1. magnesium oxide (MgO), Sc(Mg)–Ti(Mg) center, charge state 0, total spin 3/2, approximate point group C2v: r2SCAN on HSE06 geometries net spin on all the Mg atoms 0.12 electrons, net spin on all the O atoms 0.46 electrons, net spin on all the Sc atoms 0.49 electrons, net spin on all the Ti atoms 1.93 electrons
2. monoclinic zirconia [P21/c], Mg(Zr)–Y(Zr) center, defect charge 0, electron spin 1/2, point symmetry ~C1: PBEsol on HSE06 geometries net spin on all the Mg atoms 0.00 electrons, net spin on all the O atoms 1.01 electrons, net spin on all the Y atoms 0.00 electrons, net spin on all the Zr atoms -0.01 electrons